a collision-limit estimate on PBE0-D3(BJ) gives the gas-phase reaction GeH3(NHMe) → GeH3 + NHMe (remark: not checked against measurements) a log10 of an upper bound on the high-pressure rate constant in s⁻¹ (200 °C) of -15.6, a log10 of an upper bound on the high-pressure rate constant in s⁻¹ (300 °C) of -9.7 and a log10 of an upper bound on the high-pressure rate constant in s⁻¹ (400 °C) of -5.6.

a collision-limit estimate on ωB97M(2)//PBE0-D3(BJ) gives the gas-phase reaction Ti(nBu)Cl3 → TiCl3 + nBu (remark: not checked against measurements) a log10 of an upper bound on the high-pressure rate constant in s⁻¹ (200 °C) of -4.3, a log10 of an upper bound on the high-pressure rate constant in s⁻¹ (300 °C) of -0.1 and a log10 of an upper bound on the high-pressure rate constant in s⁻¹ (400 °C) of 2.8.

a collision-limit estimate on r2SCAN-D4//PBE0-D3(BJ) gives the gas-phase reaction Si(OMe)3(acac) → Si(OMe)3 + acac (acac: acetylacetonato) (remark: not checked against measurements) a log10 of an upper bound on the high-pressure rate constant in s⁻¹ (200 °C) of -23.4, a log10 of an upper bound on the high-pressure rate constant in s⁻¹ (300 °C) of -15.6 and a log10 of an upper bound on the high-pressure rate constant in s⁻¹ (400 °C) of -10.1.

a collision-limit estimate on CCSD(T)//PBE0-D3(BJ) predicts that the gas-phase reaction TaCl5(NH3) → TaCl5 + NH3 (remark: not checked against measurements) has a log10 of an upper bound on the high-pressure rate constant in s⁻¹ (200 °C) of 5.0, a log10 of an upper bound on the high-pressure rate constant in s⁻¹ (300 °C) of 7.2 and a log10 of an upper bound on the high-pressure rate constant in s⁻¹ (400 °C) of 8.7.

a collision-limit estimate on CCSD(T)//PBE0-D3(BJ) gives the gas-phase reaction P(NMe2)3 → P(NMe2)2 + NMe2 (remark: not checked against measurements) a log10 of an upper bound on the high-pressure rate constant in s⁻¹ (200 °C) of -11.5, a log10 of an upper bound on the high-pressure rate constant in s⁻¹ (300 °C) of -5.9 and a log10 of an upper bound on the high-pressure rate constant in s⁻¹ (400 °C) of -2.0.

a collision-limit estimate on r2SCAN-D4//PBE0-D3(BJ) predicts that the gas-phase reaction AlF2Cl → AlF2 + Cl (remark: not checked against measurements) has a log10 of an upper bound on the high-pressure rate constant in s⁻¹ (200 °C) of -35.9, a log10 of an upper bound on the high-pressure rate constant in s⁻¹ (300 °C) of -26.8 and a log10 of an upper bound on the high-pressure rate constant in s⁻¹ (400 °C) of -20.3.

a collision-limit estimate on CCSD(T)//PBE0-D3(BJ) predicts that the gas-phase reaction [SnH2]2 → 2 SnH2 (remark: not checked against measurements) has a log10 of an upper bound on the high-pressure rate constant in s⁻¹ (200 °C) of 0.4, a log10 of an upper bound on the high-pressure rate constant in s⁻¹ (300 °C) of 3.3 and a log10 of an upper bound on the high-pressure rate constant in s⁻¹ (400 °C) of 5.3.

a collision-limit estimate on ωB97M-V//PBE0-D3(BJ) gives the gas-phase reaction BCl2(hmds) → BCl2 + hmds (hmds: bis(trimethylsilyl)amido) (remark: not checked against measurements) a log10 of an upper bound on the high-pressure rate constant in s⁻¹ (200 °C) of -40.3, a log10 of an upper bound on the high-pressure rate constant in s⁻¹ (300 °C) of -29.6 and a log10 of an upper bound on the high-pressure rate constant in s⁻¹ (400 °C) of -22.1.

a collision-limit estimate on ωB97M(2)//PBE0-D3(BJ) gives the gas-phase reaction WCl5(PMe3) → WCl5 + PMe3 (remark: not checked against measurements; spin-orbit coupling is treated only roughly) a log10 of an upper bound on the high-pressure rate constant in s⁻¹ (200 °C) of 1.7, a log10 of an upper bound on the high-pressure rate constant in s⁻¹ (300 °C) of 4.6 and a log10 of an upper bound on the high-pressure rate constant in s⁻¹ (400 °C) of 6.6.

a collision-limit estimate on ωB97M(2)//PBE0-D3(BJ) gives the gas-phase reaction GeI2 → GeI + I (remark: not checked against measurements; spin-orbit coupling is treated only roughly) a log10 of an upper bound on the high-pressure rate constant in s⁻¹ (200 °C) of -12.6, a log10 of an upper bound on the high-pressure rate constant in s⁻¹ (300 °C) of -7.7 and a log10 of an upper bound on the high-pressure rate constant in s⁻¹ (400 °C) of -4.2.

a collision-limit estimate on CCSD(T)//PBE0-D3(BJ) gives the gas-phase reaction SiH2(OH2) → SiH2 + H2O (remark: not checked against measurements) a log10 of an upper bound on the high-pressure rate constant in s⁻¹ (200 °C) of 10.3, a log10 of an upper bound on the high-pressure rate constant in s⁻¹ (300 °C) of 11.3 and a log10 of an upper bound on the high-pressure rate constant in s⁻¹ (400 °C) of 12.0.

a collision-limit estimate on PBE0-D3(BJ) predicts that the gas-phase reaction Ti(iPr)4 → Ti(iPr)3 + iPr (remark: not checked against measurements) has a log10 of an upper bound on the high-pressure rate constant in s⁻¹ (200 °C) of -5.2, a log10 of an upper bound on the high-pressure rate constant in s⁻¹ (300 °C) of -0.8 and a log10 of an upper bound on the high-pressure rate constant in s⁻¹ (400 °C) of 2.3.

a collision-limit estimate on r2SCAN-D4//PBE0-D3(BJ) gives the gas-phase reaction [AgBr]2 → 2 AgBr (remark: not checked against measurements) a log10 of an upper bound on the high-pressure rate constant in s⁻¹ (200 °C) of -4.2, a log10 of an upper bound on the high-pressure rate constant in s⁻¹ (300 °C) of -0.5 and a log10 of an upper bound on the high-pressure rate constant in s⁻¹ (400 °C) of 2.1.

a collision-limit estimate on CCSD(T)//PBE0-D3(BJ) gives the gas-phase reaction B(SiH3)3 → B(SiH3)2 + SiH3 (remark: not checked against measurements) a log10 of an upper bound on the high-pressure rate constant in s⁻¹ (200 °C) of -19.2, a log10 of an upper bound on the high-pressure rate constant in s⁻¹ (300 °C) of -12.7 and a log10 of an upper bound on the high-pressure rate constant in s⁻¹ (400 °C) of -8.2.

a collision-limit estimate on ωB97M-V//PBE0-D3(BJ) predicts that the gas-phase reaction TaCl3 → TaCl2 + Cl (remark: not checked against measurements; spin-contaminated; a ground state's spin is unsure) has a log10 of an upper bound on the high-pressure rate constant in s⁻¹ (200 °C) of -35.6, a log10 of an upper bound on the high-pressure rate constant in s⁻¹ (300 °C) of -26.5 and a log10 of an upper bound on the high-pressure rate constant in s⁻¹ (400 °C) of -20.2.

a collision-limit estimate on CCSD(T)//PBE0-D3(BJ) predicts that the gas-phase reaction SiF3(OiPr) → SiF2(OiPr) + F (remark: not checked against measurements) has a log10 of an upper bound on the high-pressure rate constant in s⁻¹ (200 °C) of -58.2, a log10 of an upper bound on the high-pressure rate constant in s⁻¹ (300 °C) of -45.0 and a log10 of an upper bound on the high-pressure rate constant in s⁻¹ (400 °C) of -35.7.

a collision-limit estimate on CCSD(T)//PBE0-D3(BJ) predicts that the gas-phase reaction AlF(OH)2 → AlF(OH) + OH (remark: not checked against measurements) has a log10 of an upper bound on the high-pressure rate constant in s⁻¹ (200 °C) of -41.2, a log10 of an upper bound on the high-pressure rate constant in s⁻¹ (300 °C) of -30.9 and a log10 of an upper bound on the high-pressure rate constant in s⁻¹ (400 °C) of -23.7.

a collision-limit estimate on PBE0-D3(BJ) gives the gas-phase reaction Mn(SiH3)(CO)5 → Mn(CO)5 + SiH3 (remark: not checked against measurements) a log10 of an upper bound on the high-pressure rate constant in s⁻¹ (200 °C) of -9.3, a log10 of an upper bound on the high-pressure rate constant in s⁻¹ (300 °C) of -4.6 and a log10 of an upper bound on the high-pressure rate constant in s⁻¹ (400 °C) of -1.2.

a collision-limit estimate on ωB97M-V//PBE0-D3(BJ) gives the gas-phase reaction Ti(NMe2)4 → Ti(NMe2)3 + NMe2 (remark: not checked against measurements; unsure, as CCSD(T) disagrees) a log10 of an upper bound on the high-pressure rate constant in s⁻¹ (200 °C) of -15.1, a log10 of an upper bound on the high-pressure rate constant in s⁻¹ (300 °C) of -9.0 and a log10 of an upper bound on the high-pressure rate constant in s⁻¹ (400 °C) of -4.8.

a collision-limit estimate on PBE0-D3(BJ) gives the gas-phase reaction Co(guan)2 → Co(guan) + guan (guan: N,N'-diisopropyl-2-dimethylamidoguanidinato) (remark: not checked against measurements; a ground state's spin is unsure) a log10 of an upper bound on the high-pressure rate constant in s⁻¹ (200 °C) of -23.5, a log10 of an upper bound on the high-pressure rate constant in s⁻¹ (300 °C) of -15.6 and a log10 of an upper bound on the high-pressure rate constant in s⁻¹ (400 °C) of -10.0.

a collision-limit estimate on CCSD(T)//PBE0-D3(BJ) gives the gas-phase reaction SMe → S + Me (remark: not checked against measurements) a log10 of an upper bound on the high-pressure rate constant in s⁻¹ (200 °C) of -16.2, a log10 of an upper bound on the high-pressure rate constant in s⁻¹ (300 °C) of -10.5 and a log10 of an upper bound on the high-pressure rate constant in s⁻¹ (400 °C) of -6.5.

a collision-limit estimate on ωB97M(2)//PBE0-D3(BJ) gives the gas-phase reaction RhCp(vtms)(CO) → RhCp(CO) + SiMe3(vinyl) (vtms: vinyltrimethylsilane) (remark: not checked against measurements; a ground state's spin is unsure) a log10 of an upper bound on the high-pressure rate constant in s⁻¹ (200 °C) of -3.9, a log10 of an upper bound on the high-pressure rate constant in s⁻¹ (300 °C) of 0.3 and a log10 of an upper bound on the high-pressure rate constant in s⁻¹ (400 °C) of 3.3.

a collision-limit estimate on r2SCAN-D4//PBE0-D3(BJ) gives the gas-phase reaction CrO2(OiPr)2 → CrO2(OiPr) + OiPr (remark: not checked against measurements) a log10 of an upper bound on the high-pressure rate constant in s⁻¹ (200 °C) of -15.8, a log10 of an upper bound on the high-pressure rate constant in s⁻¹ (300 °C) of -9.4 and a log10 of an upper bound on the high-pressure rate constant in s⁻¹ (400 °C) of -4.9.

a collision-limit estimate on ωB97M(2)//PBE0-D3(BJ) gives the gas-phase reaction P(SiH3)Cl2 → PCl2 + SiH3 (remark: not checked against measurements) a log10 of an upper bound on the high-pressure rate constant in s⁻¹ (200 °C) of -10.1, a log10 of an upper bound on the high-pressure rate constant in s⁻¹ (300 °C) of -5.2 and a log10 of an upper bound on the high-pressure rate constant in s⁻¹ (400 °C) of -1.8.